DFT results

Task: estimate the r2SCAN meta-GGA result for Ir [Fm-3m] (in biaxial tension in (100), equal strains in the plane, free along its normal) (remark: past the first instability in r2SCAN).
Answer: in-plane normal stress along [010] at maximum stress (tension positive) 39.5 GPa, tension-positive in-plane direct stress at right angles to [010] at the highest stress reached 39.5 GPa, shortest interatomic distance d(Ir–Ir) at the highest stress for pairs that were neighbours before straining 2.76 Å and longest Ir–Ir bond length at peak stress (bonds as defined in the unstrained crystal) 3.02 Å

Task: estimate the HSE06 hybrid DFT result for D022 TaPd3 [I4/mmm] (remark: not checked against measurements).
Answer: spin-summed Fermi surface area 20.3 Å⁻², mean Fermi velocity v_F 7.44 ×10⁵ m/s and DOS at E_F 0.279 states/(eV atom)

Task: estimate the r2SCAN meta-GGA result for H interstitial in amorphous In-Ga-Zn-O (In:Ga:Zn = 1:3:2) (defect charge -1, H bridging Ga and Zn at 1.75 and 1.81 Å respectively, H to nearest O 2.45 Å) (remark: a learned potential made the glass; this method's wavenumbers just missed their lab check).
Answer: highest-frequency H vibrational mode (harmonic) 1292 cm-1 and Q_B(H) -0.49 e

Q: What does r2SCAN meta-GGA give for an O atom (bonded to 2 In and 1 Ga; 3.24 Å from the defect) at interstitial H (charge -1; as a hydroxyl; nearest metals Zn at 2.3 Å, Ga at 2.3 Å, In at 2.6 Å, In at 2.8 Å and In at 2.8 Å) in a-InGaZnO₄ at a low density of 4.75 g/cm³ (remark: not checked against measurements; a learned potential made the glass; it may ionize in a larger cell; metals trap two of the electrons, and in HSE06 such forms are almost never as stable as charge +1; includes a lasting rearrangement of the glass; without the cell's charged background, about 0.2 eV higher per unit of positive charge; with the core hole its sign may differ)?
A: The initial-state chemical shift of the O 1s binding energy from its mean in the defect-free film is -0.61 eV and the initial-state O 1s core-level binding energy shift relative to the same atom in the defect-free structure is -0.78 eV.

Task: estimate the r2SCAN meta-GGA result for a Ta substitutional on Hf in monoclinic HfO₂.
Answer: closest tantalum–oxygen distance, charge state 0 2.02 Å, Ta displacement from the ideal lattice site, charge state 0 0.03 Å, closest tantalum–oxygen distance, charge state -1 2.10 Å and Ta displacement from the ideal lattice site, charge state -1 0.06 Å

Q: What does DFT (PBEsol) give for the Ruddlesden–Popper (RP) compound Sr₂TiO₄ (coherently strained (001) film, biaxial ε_∥ = -2%, I4/mmm symmetry) (remark: not checked against measurements)?
A: The lowest non-acoustic phonon frequency at the gamma point (28-atom cell, LO-TO splitting omitted) is 52 cm-1 and the highest Γ-point optical phonon frequency (28-atom cell, without LO-TO splitting) is 880 cm-1.

Task: estimate the transition-state theory on HSE06-D3(BJ)//r2SCAN+rVV10 result for H2 adsorbed on amorphous MoO3 with 4.1 OH per nm² (a model of molybdenum's native oxide), carrying the product of Mo(CO)6 → Mo(CO)5* + CO (10 Pa gas pressure, 1.46 nm² cell) (remark: not checked against measurements; one patch of a glass that a learned potential made; the precursor's own reaction is doubtful).
Answer: log10 θ_eq of the intact molecule at 250 °C, neglecting reactions -7.3

Task: estimate the RPBE//rev-vdW-DF2 result for the reaction CH2* → CH* + H* on Mo(111) (remark: not checked against measurements).
Answer: surface reaction energy ΔE, each adsorbate in its own cell -0.35 eV

Q: What does r2SCAN+rVV10 give for anatase-phase TiO₂ with 2 B substituted for Ti and 1 O atom removed in a cell of 12 formula units (relaxed to zero stress, lowest-energy configuration sampled, SG P1, axes as in ideal anatase, a ≤ b) (remark: not checked against measurements)?
A: The a is 3.779 Å, the b-axis lattice constant is 3.795 Å, the cell length c is 9.544 Å, the volume per formula unit is 34.20 Å^3 and the maximum deviation of the cell angles from 90° is 1.5 degrees.

Task: estimate the optB86b-vdW on r2SCAN geometries result for a Si substitutional on C in W₂C [No. 162] (lowest-energy inequivalent site) (remark: not checked against measurements).
Answer: Si impurity formation energy, referenced to bulk Si and diamond 3.48 eV

Task: estimate the optB88-vdW//r2SCAN+rVV10 result for Mo(CO)6 adsorbed on a full inhibitor layer of 2,2,6,6-tetramethyl-3,5-heptanedione (enol) (bound by Hthd + OH* → C11H19O2* + H2O; 1.4 per nm²), less one molecule per cell, on amorphous SiO₂ with 4.1 OH/nm² (1.45 nm² surface unit cell) (remark: not checked against measurements; one patch of a glass that a learned potential made; the slab has a lower form).
Answer: adsorption energy of the intact molecule, negative when bound -1.05 eV

Q: What does HSE06 at r2SCAN's lattice give for interstitial H next to interstitial H in wurtzite GaN [P63mc] (charge 0, C3v symmetry, local vibrational mode: the 3rd highest of 3, mainly a rattling of the whole H2 molecule)?
A: The harmonic vibrational frequency is 898 cm-1.

Task: estimate the HSEsol result for Zn on Cu's site in Cu2O [Pn-3m] (in its lowest form at each charge) (remark: the supercell may bias an open shell's anisotropy; not checked against measurements).
Answer: biaxial strain coefficient of the defect formation energy ((001) plane, tensile positive), lowest value over all orientations, charge state 0 -22 meV/%, maximum dE_f/dε over defect orientations for biaxial tensile strain in the (001) plane, charge state 0 5 meV/%, strain sensitivity of the defect formation energy under [110] uniaxial tensile stress, signed minimum over orientations (q = 0) -13 meV/% and dE_f/dε for uniaxial stress ∥ [110] (ε > 0 in tension, q = 0, max. over orientations) 6 meV/%

Task: estimate the ωB97X-D3(BJ) result for the transition state of the gas-phase ligand exchange TiCpCl3 + Al(CH3)3 → Ti(CH3)CpCl2 + Al(CH3)2Cl (singlet path, step 1 of 2).
Answer: imaginary-mode wavenumber (magnitude) 112 cm-1 and Σq_Hirshfeld (atoms of reactant 1) 0.20 e

Task: estimate the ωB97X-D3(BJ) (ωB97X-V for some structures) result for the gas-phase reaction MoO2Br2 + SiH(NH2)3 → MoH(O)(OSi(NH2)3)Br2 (second reactant: a molecular model of a hydride on nitride; surface modeled: silicon nitride) (remark: another of the model's groups binds in the highest saddle, which may lie too low).
Answer: entropy of activation at 298 K with respect to the free reactants (singlet channel, 1 bar standard state) -199.1 J/(mol K) and ΔE_ZPE (singlet TS minus separated reactants) 7.9 kJ/mol

Q: What does r2SCAN meta-GGA give for Co at the (112̄2)[11̄00] symmetric tilt grain boundary in hcp Ru (taking the place of ruthenium atoms, 4.23 solute atoms per square nanometre)?
A: The nearest-neighbour Co–Ru spacing (minimum) is 2.46 Å, the Bader-analysis charge state of the cobalt solute (negative = electrons gained) is 0.21 e and the additional expansion perpendicular to the boundary plane vs. the clean boundary is -0.07 Å.

Task: estimate the LAK on r2SCAN geometries result for a Ga atom (neighbours O at 1.84, 1.89, 1.90 and 1.90 Å; nearest metal Ga at 3.18 Å; 4.49 Å from the defect) at an O vacancy (charge +1; the missing O was bonded to 4 Ga; nearest metals Ga at 1.8 Å, Ga at 2.2 Å, Ga at 2.2 Å, Ga at 2.3 Å and Ga at 3.4 Å) in Ga₂O₃ (amorphous) (remark: not checked against measurements; a learned potential made the glass; the isotropic part lacks core polarization; this form is never the stable one in HSE06).
Answer: a_iso for ⁶⁹Ga 32.2 MHz, smallest-magnitude ⁶⁹Ga A-tensor principal value 30.5 MHz, intermediate-magnitude principal value of the ⁶⁹Ga hyperfine tensor 31.0 MHz and largest-magnitude principal component of the gallium-69 hyperfine interaction 35.2 MHz

Task: estimate the r2SCAN ΔSCF on r2SCAN+rVV10 geometries result for a C atom (bonded to 3 H and Ga; one of 2 alike) of gaseous chlorodimethylgallium (GaMe2Cl) (isolated gas-phase molecule) (remark: its lab check passed, but lacked some of these elements).
Answer: C 1s core-electron binding energy (CEBE) relative to vacuum after calibration to a single measured line 290.23 eV, C 1s CLS relative to C coordinated to 4 H in an isolated CH₄ molecule -0.61 eV, initial-state contribution to the C 1s core-level shift relative to C bonded to 4 H in gas-phase CH₄ 0.48 eV and C 1s final-state shift (screening part only) vs. C bonded to 4 H in CH₄(g) -1.09 eV

Q: What does HSE06 hybrid DFT give for substitutional zirconium on the chlorine sublattice of an unsupported β-ZrNCl monolayer (remark: depends on the cell's size; such values missed their lab check)?
A: The E(+1/+2) - E_VBM is 1.84 eV, the E_CBM - E(+1/+2) is 1.05 eV and the ε(+2/+1) − E_vac is -5.59 eV.

Q: What does r2SCAN on HSE06 geometries give for a substitutional Cl dopant in C [No. 227] (charge -2, spin 1/2, about Cs symmetry, nucleus: Cl with 3 C at 1.73 to 2.06 Å, part of the defect, 2.06 Å from the atom with the most spin)?
A: The quadrupolar coupling constant C_Q of chlorine-35 is -64.0 MHz and the atomic spin population (Voronoi partitioning) is 0.187 electrons.

Q: What does r2SCAN meta-GGA give for the bcc W Σ3[11̄0](110)/(114) ATGB (remark: not checked against measurements)?
A: The work of separation (W_sep) is 5.45 J m-2.

Q: What does PBE0-D3(BJ)/SMD//B3LYP-D4 with 12 explicit outer waters give for the aqueous half-reaction [Mn(OH)2(H2O)4]⁺ + H⁺ + e⁻ ⇌ [Mn(OH)(H2O)5]⁺ (remark: the method's mean absolute error on like measurements is 0.19 V)?
A: The standard redox potential (vs. SHE) is 1.13 V.

Task: estimate the RPBE//rev-vdW-DF2 result for the reaction Mo(CO)4* → Mo(CO)3* + CO* on Mo/N-terminated β-Mo2N(001) (remark: a bond is so stretched that an adsorbate may be little more than its pieces; a ligand is bound by another atom than usual; the saddle has no imaginary mode on a rigid slab).
Answer: forward barrier E_a,fwd, referenced to the adsorbed reactant 0.43 eV

Q: What does ωB97M-V//ωB97X-D3(BJ) give for gaseous SnMe2Br2 (name: dibromodimethyltin)?
A: The energy of the relaxed cation relative to the cation at the neutral geometry is -0.72 eV.